DFT results

Formula & Space group & Method & Net magnetic moment [μB per atom] \\
\hline
Na$_{2}$Cd$_{3}$S$_{6}$ & P-4m2 & r2SCAN+rVV10 & 0.00 \\
Mn$_{2}$Rh$_{2}$S$_{5}$ & R3m & r2SCAN+rVV10 & 0.00 \\